First-principles data

Task: estimate the r2SCAN meta-GGA result for Ge3N4 (P31c, No. 159).
Answer: ε_elec from r2SCAN 4.78

Task: estimate the r2SCAN meta-GGA result for Cd5OS4 (Cmc21, No. 36).
Answer: ε_elec from r2SCAN 5.60